r2SCAN+rVV10 with HSE06 band edges run on cubic TaN(100)/orthorhombic ZrO2(100) stack (remark: this method failed a lab check: a barrier's change between two metals on one substrate) finished: electron barrier = 1.00 eV, hole barrier = 4.50 eV
HSE06 + spin-orbit coupling run on ZnxCd1−xSe (x = 0.5625)/Hg0.0625Zn0.1875Cd0.125Mg0.625Se interface, (001) orientation, at the in-plane lattice constant of InP finished: electron barrier from the first layer into the second = 0.336 eV, hole barrier from the first layer into the second = 0.453 eV, calculated first layer's gap = 1.78 eV, calculated second layer's gap = 2.56 eV
r2SCAN+rVV10 with HSE06 band edges run on rhombohedral GeSb2Te4(0001)/cubic Rb2Se(111) interface finished: valence offset (film less substrate) = 0.00577 eV, conduction offset (film less substrate) = -2.40 eV
r2SCAN+rVV10 run on tetragonal HfH2(101)/hexagonal ZnO(11-20) interface (remark: this method failed a lab check: work of separation) finished: work of separation = 1.87 J/m²
r2SCAN+rVV10 with HSE06 band edges run on orthorhombic Ag2GeS3(110)/cubic BaSnO3(100) interface finished: valence offset (film less substrate) = 1.48 eV, conduction offset (film less substrate) = 0.512 eV
DFT (r2SCAN) run on Ba on SiGe(001) finished: interface energy = -0.774 J/m²
r2SCAN+rVV10 run on cubic ZnS(110)/cubic ThO2(110) interface finished: work of separation = 1.35 J/m², shortest distance across = 1.97 Å, interface dipole = 2.66 eV
r2SCAN+rVV10 with HSE06 band edges run on cubic KMgF3(100)/tetragonal AlGaAs2(100) [zincblende (110)] interface, coincidence cell 4 finished: valence offset (film less substrate) = -4.98 eV, conduction offset (film less substrate) = 3.07 eV
r2SCAN+rVV10 run on orthorhombic La3TaO7(110)/trigonal MgBr2(0001) interface finished: work of separation = 0.455 J/m², shortest distance across = 1.90 Å, interface dipole = -1.78 eV
r2SCAN+rVV10 run on orthorhombic LaAsTe(001)/cubic Si(100) interface finished: shortest distance across = 2.57 Å, interface dipole = -0.932 eV
r2SCAN+rVV10 run on tetragonal RuO2(110)/cubic Sr3SnO(100) interface, coincidence cell 3 finished: work of separation = 2.96 J/m², shortest distance across = 2.33 Å, contact potential = 2.62 eV
r2SCAN+rVV10 with HSE06 band edges run on I-4 ZnIn2Te4(100) on P-4m2 AlInP2(001) [zincblende (100)] finished: valence offset (film less substrate) = -0.0203 eV, conduction offset (film less substrate) = -0.761 eV
r2SCAN+rVV10 with HSE06 band edges run on MgWO4(010)/Pt(001) interface finished: electron barrier = 1.61 eV
r2SCAN+rVV10 run on trigonal PdTe2(0001)/trigonal CaSb2O6(10-11) interface (remark: this method failed a lab check: work of separation) finished: work of separation = 0.473 J/m²
r2SCAN+rVV10 with HSE06 band edges run on I41/amd Sn(101) on R-3m RbLuO2(10-14), fit 3 (remark: this method failed a lab check: a barrier's change between two metals on one substrate) finished: electron barrier = 1.98 eV, hole barrier = 3.19 eV
r2SCAN+rVV10 run on RhTe2/monolayer TiS3 contact finished: unrelaxed work of separation = 0.354 J/m², spacing = 3.24 Å, work function of the contact = 5.17 eV, change of vacuum level on adding the sheet = 0.0330 eV